[GGA-PBEsol] CoSi₂ (Fm-3m), copper on the silicon site (remark: not checked against measurements): relative formation energy of Cu (most stable site = 0) under extreme Co-rich conditions, at which a native defect forms at no energy cost = 0.97 eV, relative formation energy of Cu (most stable site = 0) under extreme Si-rich conditions, at which a native defect forms at no energy cost = 2.25 eV, ΔEf relative to the most stable Cu site (midpoint chemical potentials) = 1.61 eV